DFT results

| Crystal | Symmetry | Theory | Result |
|---|---|---|---|
| LaMg6Cu2 | P4/mmm, tetragonal | DFT (r2SCAN) | lanthanum 5d density of states at the Fermi energy per eV per lanthanum atom 1.45; lanthanum 4f density of states at the Fermi energy per eV per lanthanum atom 0.11; copper 3d density of states at the Fermi energy per eV per copper atom 0.10 |
| ScMoB4 | Immm, orthorhombic | DFT (r2SCAN) | scandium 3d density of states at the Fermi energy per eV per scandium atom 0.21; molybdenum 4d density of states at the Fermi energy per eV per molybdenum atom 1.16; boron 2p density of states at the Fermi energy per eV per boron atom 0.11 |
| AuSe2Br | Cm, monoclinic | r²SCAN+rVV10 | gold 5d density of states at the Fermi energy per eV per gold atom 0.038; selenium 4p density of states at the Fermi energy per eV per selenium atom 0.055; bromine 4p density of states at the Fermi energy per eV per bromine atom 0.020 |
| Y2Ga | Pmmn, orthorhombic | DFT (r2SCAN) | yttrium 4d density of states at the Fermi energy per eV per yttrium atom 0.65; gallium 4s density of states at the Fermi energy per eV per gallium atom 0.008; gallium 4p density of states at the Fermi energy per eV per gallium atom 0.19 |
| HfZr3Nb8 | R3m, rhombohedral | DFT (r2SCAN) | hafnium 5d density of states at the Fermi energy per eV per hafnium atom 1.86; zirconium 4d density of states at the Fermi energy per eV per zirconium atom 1.83; niobium 4d density of states at the Fermi energy per eV per niobium atom 1.39 |
| Y5ZrAg4 | P4/mmm, tetragonal | DFT (r2SCAN) | yttrium 4d density of states at the Fermi energy per eV per yttrium atom 0.81; zirconium 4d density of states at the Fermi energy per eV per zirconium atom 1.14; silver 4d density of states at the Fermi energy per eV per silver atom 0.051 |
| Fe6CoRu | R-3m, rhombohedral | DFT (r2SCAN) | iron 3d density of states at the Fermi energy per eV per iron atom 0.41; cobalt 3d density of states at the Fermi energy per eV per cobalt atom 0.23; ruthenium 4d density of states at the Fermi energy per eV per ruthenium atom 0.62 |
| MgHf5Ir6 | Immm, orthorhombic | DFT (r2SCAN) | hafnium 5d density of states at the Fermi energy per eV per hafnium atom 0.57; iridium 5d density of states at the Fermi energy per eV per iridium atom 0.33 |
| FeNi2 | C2/m, monoclinic | DFT (r2SCAN) | iron 3d density of states at the Fermi energy per eV per iron atom 0.65; nickel 3d density of states at the Fermi energy per eV per nickel atom 0.61 |
| Y2AuSn | P21/m | DFT (r2SCAN) | yttrium 4d density of states at the Fermi energy per eV per yttrium atom 1.16; gold 5d density of states at the Fermi energy per eV per gold atom 0.075; tin 5s density of states at the Fermi energy per eV per tin atom 0.018; tin 5p density of states at the Fermi energy per eV per tin atom 0.17 |
| A15 elemental chromium | - | DFT (r2SCAN) | chromium 3d density of states at the Fermi energy per eV per chromium atom 0.43 |
| Sc6Ni2As | Immm, orthorhombic | DFT (r2SCAN) | scandium 3d density of states at the Fermi energy per eV per scandium atom 0.83; nickel 3d density of states at the Fermi energy per eV per nickel atom 0.42; arsenic 4s density of states at the Fermi energy per eV per arsenic atom 0.033; arsenic 4p density of states at the Fermi energy per eV per arsenic atom 0.22 |
| Sr3ScHf2As6 | C2/m, monoclinic | r²SCAN+rVV10 | strontium 4d density of states at the Fermi energy per eV per strontium atom 0.11; scandium 3d density of states at the Fermi energy per eV per scandium atom 0.11; hafnium 5d density of states at the Fermi energy per eV per hafnium atom 0.11; arsenic 4s density of states at the Fermi energy per eV per arsenic atom 0.003; arsenic 4p density of states at the Fermi energy per eV per arsenic atom 0.32 |
| Cu6InAl | Pmm2, orthorhombic | DFT (r2SCAN) | copper 3d density of states at the Fermi energy per eV per copper atom 0.10; indium 5s density of states at the Fermi energy per eV per indium atom 0.10; indium 5p density of states at the Fermi energy per eV per indium atom 0.45; aluminum 3p density of states at the Fermi energy per eV per aluminum atom 0.47 |
| Pd2Pt6In | C2/m, monoclinic | DFT (r2SCAN) | palladium 4d density of states at the Fermi energy per eV per palladium atom 0.96; platinum 5d density of states at the Fermi energy per eV per platinum atom 1.31; indium 5s density of states at the Fermi energy per eV per indium atom 0.059; indium 5p density of states at the Fermi energy per eV per indium atom 0.11 |
| Ba2ScTiS6 | R-3m, rhombohedral | DFT (r2SCAN) | barium 5d density of states at the Fermi energy per eV per barium atom 0.081; scandium 3d density of states at the Fermi energy per eV per scandium atom 0.060; titanium 3d density of states at the Fermi energy per eV per titanium atom 0.057; sulfur 3p density of states at the Fermi energy per eV per sulfur atom 0.81 |